Calculated properties

| crystal | symmetry | functional | wire-grid PER at 193 nm [dB] | wire grid polarizer transmission (193 nm) [%] |
|---|---|---|---|---|
| BaZnIn | Pnma, no. 62 | Meep, on r²SCAN | 2.4 | 19 |